Task: estimate the HSE06 result for near-interfacial V_O defect with one S atom added, a-Al2O3 on a-SiO2 (0.6 Å from interface 1 on the amorphous Al2O3 side) (remark: one site in one model; not checked against measurements).
Answer: S binding energy at fixed charge state q = +1 (free-atom reference, positive = bound) 3.34 eV, S binding energy at fixed charge state q = 0 (free-atom reference, positive = bound) 4.12 eV, sulfur binding energy (positive when bound, relative to the free atom) for a midgap Fermi level in amorphous Al2O3 4.12 eV and E_bind of S (isolated-atom reference, positive = stable against loss of the atom), EF at the amorphous Al2O3 CBM 4.12 eV

Task: estimate the HISS result for a V_O–S pair near the orthorhombic Hf0.5Zr0.5O2(100)/amorphous SiO2 heterointerface (d = 0.7 Å from interface 1, in the o-Hf0.5Zr0.5O2 region) (remark: one site in one model; not checked against measurements).
Answer: S binding energy at fixed charge state q = +1 (free-atom reference, positive = bound) 2.07 eV, S binding energy at fixed charge state q = 0 (free-atom reference, positive = bound) 5.02 eV and binding energy (positive if bound) relative to a free S atom (Fermi level at the CBM of orthorhombic Hf0.5Zr0.5O2) 5.02 eV